First-principles data

SevenNet-l3i5 (machine-learned potential) gives Co2HfSi4TiZr2 in C222 a highest Γ-point phonon frequency of the simulation cell of 458.2 cm^-1 and a ΔH_mix relative to HfZrCoSi2 (I-4m2) and TiZrCoSi2 (I-4m2) of 5.949 meV/atom.
PET-OMAD-S (machine-learned potential) gives Cl substituting for B (9-fold site) in Ti3B4 in C2/m (1 in 20) a substitution energy of 2.40 eV.
PBEsol gives a neutral niobium-on-silver antisite (NbAg) in AgAlMo3Nb3 in R3 (32-atom host supercell) a D(E) averaged from about 0.4 eV below to about 0.4 eV above E_F of 0.991 states/eV per atom.
DD-r2SCANH predicts that a neutral O vacancy (site 2 of 6) in Ta2NbVO10 in Amm2 (28-atom cell) has a calculated maximum gap around the Fermi energy of 3.882 eV, a calculated gap between the highest occupied and lowest unoccupied levels of 3.882 eV, a total spin moment per cell of 2 μB and a largest on-site spin moment of 0.809 μB.
PET-OMat-S (machine-learned potential) predicts that CHf2In MAX phase in P6_3/mmc has an atomic volume of 17.8 Å³ per atom.
vdW-DF predicts that AlAsIn4Sb4(100) in Imm2 (9.0 Å thick layer) (remark: doubtful: it includes the strain energy of another functional's geometry) has a surface energy γ of 0.43 J/m^2.
PBEsol gives H substituting for O (next to 1 Cu and 2 Mo) in CuMoO4-III in P-1 (6.25% H) (remark: not the ground state; doubtful: the moment doesn't fit the electron count, so bands are partly filled on this k-mesh) a D(E) averaged from about 0.4 eV below to about 0.4 eV above E_F of 0.287 states/eV per atom, a spin polarization ratio near the Fermi energy of -34.06 %, a total spin moment per cell of 2.764 μB and a largest on-site spin moment of 0.495 μB.
r2SCAN gives a mercury substitutional on zinc (HgZn) (next to 2 Au, 6 Mg and 2 Zn) in Au2Mg3Zn4 in C2/m (site fraction 1/16) a D(E) averaged from about 0.4 eV below to about 0.4 eV above E_F of 0.300 states/eV per atom.
LDA+SOC gives Co3Ni(111) in Pm-3m (6.0 Å thick layer) (remark: doubtful) a D(E) averaged from about 0.2 eV below to about 0.2 eV above E_F of 1.348 states/eV per atom.
optPBE-vdW gives In2La2Pd in C2/m a D(E) averaged from about 0.2 eV below to about 0.2 eV above E_F of 0.808 states/eV per atom.
HLE17 gives CoCuPt2(110) in P4/mmm (3.8 Å thick layer) an electron work function of 5.62 eV.
rMS-RPBEl predicts that ordered RbCl0.2I0.8(100) in Immm (10.0 Å thick layer) has an ionization potential of 5.29 eV.